Simulation summary

| compound | system | method | remark | molecular adsorption energy (negative if bound) [eV] |
|---|---|---|---|---|
| W(110), with half a layer of O in threefold hollows (2×1) | tricarbonyl(trimethylenemethane)ruthenium adsorbed on a full inhibitor layer of (dimethylamino)trimethylsilane (bound by SiMe3(NMe2) → SiC3H9* + C2H6N*; 1.2 per nm²), 1.70 nm² cell | optB88-vdW//r2SCAN+rVV10 | not checked against measurements; the inhibitors move aside, over an unknown barrier | -0.44 |